Computed values

Ni3O4 (space group Fd-3m) by r2SCAN+U -> field gradient Vzz (O) 2.88 ×10²¹ V/m², field gradient's asymmetry (O) 0.00, quadrupole coupling size (O) 1.78 MHz, highest NQR line (O) 0.535 MHz
ScCo<sub>2</sub>GeC (space group Cmcm) by r²SCAN -> field gradient Vzz (C) -3.11 ×10²¹ V/m², field gradient's asymmetry (C) 0.51
SrSn2F6 (space group C2/c) by r²SCAN -> field gradient Vzz (Sr) 4.27 ×10²¹ V/m², field gradient's asymmetry (Sr) 0.14, quadrupole coupling size (Sr) 31.5 MHz, highest NQR line (Sr) 5.24 MHz, field gradient Vzz (Sn) -21.7 ×10²¹ V/m², field gradient's asymmetry (Sn) 0.35
RaMn2As2 (space group I4/mmm) by r2SCAN+rVV10 -> field gradient Vzz (As) -1.28 ×10²¹ V/m², field gradient's asymmetry (As) 0.00, quadrupole coupling size (As) 9.66 MHz, highest NQR line (As) 4.83 MHz
YMnRuC2 (space group I-4m2) by r²SCAN -> field gradient Vzz (Y) -5.84 ×10²¹ V/m², field gradient's asymmetry (Y) 0.00, field gradient Vzz (Mn) 5.27 ×10²¹ V/m², field gradient's asymmetry (Mn) 0.00, quadrupole coupling size (Mn) 42.1 MHz, highest NQR line (Mn) 12.6 MHz
panichiite ((NH<sub>4</sub>)<sub>2</sub>SnCl<sub>6</sub>) by r2SCAN+rVV10 -> field gradient Vzz (Cl) 15.5 ×10²¹ V/m², field gradient's asymmetry (Cl) 0.00, quadrupole coupling size (Cl) 30.7 MHz, highest NQR line (Cl) 15.4 MHz
Sr<sub>2</sub>RhPd<sub>3</sub>Sn<sub>4</sub> intermetallic (space group P-4m2) by r²SCAN -> field gradient Vzz (Sr) 0.99 ×10²¹ V/m², field gradient's asymmetry (Sr) 0.64, quadrupole coupling size (Sr) 7.27 MHz, highest NQR line (Sr) 1.17 MHz, field gradient Vzz (Rh) -1.64 ×10²¹ V/m², field gradient's asymmetry (Rh) 0.00
Mg4NiSn (space group Immm) by r²SCAN -> field gradient Vzz (Ni) 1.92 ×10²¹ V/m², field gradient's asymmetry (Ni) 0.92, quadrupole coupling size (Ni) 7.51 MHz, highest NQR line (Ni) 4.24 MHz, field gradient Vzz (Sn) -5.35 ×10²¹ V/m², field gradient's asymmetry (Sn) 0.96
RbHgScTe<sub>3</sub> (rubidium mercury scandium telluride) (space group Cmcm) by r2SCAN+rVV10 -> field gradient Vzz (Rb) 1.31 ×10²¹ V/m², field gradient's asymmetry (Rb) 0.06, quadrupole coupling size (Rb) 4.24 MHz, highest NQR line (Rb) 2.12 MHz, field gradient Vzz (Sc) 2.56 ×10²¹ V/m², field gradient's asymmetry (Sc) 0.21
RbYMnWO6 (space group P21) by r2SCAN+U -> field gradient Vzz (Rb) -4.00 ×10²¹ V/m², field gradient's asymmetry (Rb) 0.68, quadrupole coupling size (Rb) 12.9 MHz, highest NQR line (Rb) 6.93 MHz, field gradient Vzz (Y) 5.45 ×10²¹ V/m², field gradient's asymmetry (Y) 0.90
MgIrSn intermetallic (space group Pnma) by r²SCAN -> field gradient Vzz (Mg) 3.13 ×10²¹ V/m², field gradient's asymmetry (Mg) 0.63, quadrupole coupling size (Mg) 15.1 MHz, highest NQR line (Mg) 4.23 MHz, field gradient Vzz (Sn) 24.8 ×10²¹ V/m², field gradient's asymmetry (Sn) 0.61
RbAlF<sub>4</sub> (rubidium aluminum fluoride) (space group Pmmn) by r²SCAN -> field gradient Vzz (Al) -2.77 ×10²¹ V/m², field gradient's asymmetry (Al) 0.02, quadrupole coupling size (Al) 9.82 MHz, highest NQR line (Al) 2.95 MHz
Ta<sub>8</sub>Nb<sub>2</sub>Au intermetallic (space group C2/m) by r²SCAN -> field gradient Vzz (Nb) -1.36 ×10²¹ V/m², field gradient's asymmetry (Nb) 0.60, quadrupole coupling size (Nb) 10.5 MHz, highest NQR line (Nb) 1.70 MHz
Na<sub>3</sub>Cr<sub>3</sub>SiS<sub>8</sub> (space group R-3m) by r²SCAN -> field gradient Vzz (Na) -0.58 ×10²¹ V/m², field gradient's asymmetry (Na) 0.29, quadrupole coupling size (Na) 1.47 MHz, highest NQR line (Na) 0.744 MHz, field gradient Vzz (Cr) 0.78 ×10²¹ V/m², field gradient's asymmetry (Cr) 0.30
MoMnFe (space group Imma) by r²SCAN -> field gradient Vzz (Mo) -2.30 ×10²¹ V/m², field gradient's asymmetry (Mo) 0.54, quadrupole coupling size (Mo) 1.22 MHz, highest NQR line (Mo) 0.349 MHz, field gradient Vzz (Mn) 2.47 ×10²¹ V/m², field gradient's asymmetry (Mn) 0.71
Ti4Mn3Ga (space group Pmmm) by r²SCAN -> field gradient Vzz (Ga) 2.54 ×10²¹ V/m², field gradient's asymmetry (Ga) 0.58, quadrupole coupling size (Ga) 10.5 MHz, highest NQR line (Ga) 5.55 MHz
CsPbF<sub>3</sub> (cesium lead fluoride) (space group R3c) by r²SCAN -> field gradient Vzz (Cs) 1.19 ×10²¹ V/m², field gradient's asymmetry (Cs) 0.00, quadrupole coupling size (Cs) 0.099 MHz, highest NQR line (Cs) 0.021 MHz, field gradient Vzz (Pb) -9.85 ×10²¹ V/m², field gradient's asymmetry (Pb) 0.00
WNi<sub>9</sub>Al<sub>2</sub> intermetallic (space group P4/mmm) by r²SCAN -> field gradient Vzz (W) 4.90 ×10²¹ V/m², field gradient's asymmetry (W) 0.00, field gradient Vzz (Al) 0.16 ×10²¹ V/m², field gradient's asymmetry (Al) 0.00, quadrupole coupling size (Al) 0.572 MHz, highest NQR line (Al) 0.172 MHz
CsBa<sub>2</sub>(N<sub>3</sub>)<sub>5</sub> (space group Pnma) by r²SCAN -> field gradient Vzz (Cs) 5.67 ×10²¹ V/m², field gradient's asymmetry (Cs) 0.17, quadrupole coupling size (Cs) 0.470 MHz, highest NQR line (Cs) 0.100 MHz, field gradient Vzz (Ba) 4.59 ×10²¹ V/m², field gradient's asymmetry (Ba) 0.61
Cs<sub>2</sub>Cu<sub>3</sub>CoF<sub>12</sub> (cesium copper cobalt fluoride) (space group P1) by r2SCAN+U -> field gradient Vzz (Co) 15.6 ×10²¹ V/m², field gradient's asymmetry (Co) 0.18, quadrupole coupling size (Co) 158 MHz, highest NQR line (Co) 33.8 MHz
Li2GaAlS4 (space group I-4) by r²SCAN -> field gradient Vzz (Ga) 0.00 ×10²¹ V/m², field gradient Vzz (Al) 0.109 ×10²¹ V/m², field gradient's asymmetry (Al) 0.00, quadrupole coupling size (Al) 0.387 MHz, highest NQR line (Al) 0.116 MHz, field gradient Vzz (S) 8.90 ×10²¹ V/m²
LaPdBN (space group P4/nmm) by r²SCAN -> field gradient Vzz (La) -7.62 ×10²¹ V/m², field gradient's asymmetry (La) 0.00, quadrupole coupling size (La) 38.0 MHz, highest NQR line (La) 8.14 MHz, field gradient Vzz (B) -2.13 ×10²¹ V/m², field gradient's asymmetry (B) 0.00
MgNi<sub>5</sub>Zn<sub>4</sub> intermetallic (space group P4/mmm) by r²SCAN -> field gradient Vzz (Mg) -0.62 ×10²¹ V/m², field gradient's asymmetry (Mg) 0.00, quadrupole coupling size (Mg) 3.00 MHz, highest NQR line (Mg) 0.901 MHz
Y<sub>3</sub>Al<sub>3</sub>Sn<sub>2</sub> intermetallic (space group Cmcm) by r²SCAN -> field gradient Vzz (Sn) 7.83 ×10²¹ V/m², field gradient's asymmetry (Sn) 0.26
K<sub>3</sub>In<sub>2</sub>RhO<sub>6</sub> (potassium indium rhodium oxide) (space group C2/m) by r²SCAN -> field gradient Vzz (In) 8.19 ×10²¹ V/m², field gradient's asymmetry (In) 0.01, quadrupole coupling size (In) 153 MHz, highest NQR line (In) 25.5 MHz, field gradient Vzz (Rh) -2.78 ×10²¹ V/m², field gradient's asymmetry (Rh) 0.01
MgHfO<sub>3</sub> (magnesium hafnium oxide) (space group R3c) by r²SCAN -> field gradient Vzz (Mg) 0.70 ×10²¹ V/m², field gradient's asymmetry (Mg) 0.00, quadrupole coupling size (Mg) 3.37 MHz, highest NQR line (Mg) 1.01 MHz, field gradient Vzz (Hf) 9.97 ×10²¹ V/m², field gradient's asymmetry (Hf) 0.00
MgPt<sub>7</sub>In<sub>2</sub>P<sub>2</sub> (magnesium platinum indium phosphide) (space group I4/mmm) by r²SCAN -> field gradient Vzz (Mg) 0.11 ×10²¹ V/m², field gradient's asymmetry (Mg) 0.00, quadrupole coupling size (Mg) 0.537 MHz, highest NQR line (Mg) 0.161 MHz, field gradient Vzz (In) 3.24 ×10²¹ V/m², field gradient's asymmetry (In) 0.00
CaRuN<sub>3</sub> (calcium ruthenium nitride) (space group P2/m) by r²SCAN -> field gradient Vzz (Ca) 1.06 ×10²¹ V/m², field gradient's asymmetry (Ca) 0.22, quadrupole coupling size (Ca) 1.05 MHz, highest NQR line (Ca) 0.223 MHz, field gradient Vzz (Ru) -9.57 ×10²¹ V/m², field gradient's asymmetry (Ru) 0.32
Y<sub>8</sub>GeTe<sub>3</sub>S<sub>3</sub> (space group R-3m) by r2SCAN+rVV10 -> field gradient Vzz (S) -0.72 ×10²¹ V/m², field gradient's asymmetry (S) 0.87, quadrupole coupling size (S) 1.21 MHz, highest NQR line (S) 0.679 MHz
CaNi<sub>2</sub>Si<sub>3</sub> (calcium nickel silicide) (space group Cmcm) by r²SCAN -> field gradient Vzz (Ca) -1.47 ×10²¹ V/m², field gradient's asymmetry (Ca) 0.40, quadrupole coupling size (Ca) 1.45 MHz, highest NQR line (Ca) 0.307 MHz, field gradient Vzz (Ni) -2.74 ×10²¹ V/m², field gradient's asymmetry (Ni) 0.48
MoCo2Ir (space group Cmcm) by r²SCAN -> field gradient Vzz (Mo) -3.08 ×10²¹ V/m², field gradient's asymmetry (Mo) 0.58, quadrupole coupling size (Mo) 1.64 MHz, highest NQR line (Mo) 0.464 MHz, field gradient Vzz (Co) 2.05 ×10²¹ V/m², field gradient's asymmetry (Co) 0.87
Rb2MnSnO4 (space group I-4) by r2SCAN+U -> field gradient Vzz (Mn) 4.40 ×10²¹ V/m², field gradient's asymmetry (Mn) 0.00, quadrupole coupling size (Mn) 35.1 MHz, highest NQR line (Mn) 10.5 MHz, field gradient Vzz (Sn) 4.83 ×10²¹ V/m², field gradient's asymmetry (Sn) 0.01